DFT results

Compound	System	Functional	Remark	Result
clean Si(001)-2×1, calculated in a cell of four dimers	neutral In atom on Si's site, 1.18 nm² cell	r2SCAN+rVV10	this method missed its lab check; may include the trapping of the dopant's carrier	ΔE(9→top), negative when favorable -1.58 eV; segregation energy from the ninth to the second atomic layer, negative if favourable -0.91 eV; E(layer 3, between dimer rows) − E(layer 9) -0.53 eV; E_seg, 9th → 3rd layer, under a dimer row (negative if favorable) -0.92 eV; E(layer 4, between dimer rows) − E(layer 9) -0.32 eV; ΔE(9→4) under a dimer row, negative when favorable -0.26 eV
clean Si(001)-2×1, strained by +3.0% in its plane	neutral Bi atom on Si's site, 2.51 nm² cell	rev-vdW-DF2//r2SCAN+rVV10	r2SCAN+rVV10 missed its lab check; a bare dimer is flat rather than buckled in some state; a structure isn't fully relaxed; on this stretched face a flat dimer may be lower; the reference has a trapped carrier, so it depends on that one's depth	ΔE(9→top), negative when favorable -1.88 eV
clean strained Ge(001)-(2×1), ε_∥ = −3.0%	neutral S atom on Ge's site, 1.20 nm² cell	HSE06-D3(BJ)//r2SCAN+rVV10	r2SCAN+rVV10 missed its lab check; its electronic state is in doubt	ΔE(9→top), negative when favorable -3.47 eV; segregation energy from the ninth to the second atomic layer, negative if favourable -2.03 eV; E_seg, 9th → 3rd layer, under a dimer row (negative if favorable) -1.64 eV; E(layer 4, between dimer rows) − E(layer 9) -0.65 eV; segregation energy from the ninth to the sixth atomic layer, negative if favourable -0.17 eV
H-covered 3C-SiC(001)-2×1	neutral Al atom on Si's site, 1.52 nm² cell	rev-vdW-DF2//r2SCAN+rVV10	r2SCAN+rVV10 missed its lab check; a carrier lies partly on the slab's underside	ΔE(9→top), negative when favorable -0.09 eV; E(layer 3, between dimer rows) − E(layer 9) 0.11 eV; ΔE_seg(9→1), site H lost to the gas phase as ½ H₂, negative = favourable -0.24 eV